First-principles data

With HSE06, we obtain for CdPb$_{3}$S$_{2}$Se$_{2}$ (R-3m) a calculated band gap of 1.01 eV.
Calculations on W2TiSe6 (P-6m2) (on the lattice of W2TiS6) with MS1 yield a calculated band gap of 0.00 eV.
Calculations on RuNiF$_{6}$ (P312) with HSE06 yield a calculated band gap of 0.00 eV.
Calculations on C$_{10}$H$_{10}$Br$_{2}$N$_{2}$ (P-1) with r2SCAN+D3(BJ) yield a calculated band gap of 1.45 eV.
With vdW-DF-cx, we obtain for HgPb$_{3}$Te$_{4}$ (P4/mmm) (at p = 6 GPa) a calculated band gap of 0.00 eV.
With DD-RSH-CAM, we obtain for scheelite-type VYO$_{4}$ (ε_[001] = -3%, uniaxial) a calculated band gap of 5.75 eV. Measurements on unstrained VYO4 (I41/amd) find a band gap of 3.8 eV.
Calculations on Hg$_{3}$Cd$_{3}$S$_{2}$Te$_{4}$ (P3m1) with r2SCANh yield a calculated band gap of 0.19 eV.
With HISS, we obtain for V₂CrMo (P4/mmm) a calculated band gap of 0.00 eV.
With HSE06+D3(BJ), we obtain for C5H5NO3S (P21/c) a calculated band gap of 4.33 eV.
Calculations on GaSH (P1) with DD-PBE0 yield a calculated band gap of 3.61 eV.
With vdW-DF3-opt1, we obtain for Ru9Ni (P-6m2) (-1.2% biaxial strain in the (0001) plane) a calculated band gap of 0.00 eV.
With LDA, we obtain for Au$_{4}$W (I4/m) (+2% strain along [100], no Poisson relaxation) a calculated band gap of 0.00 eV.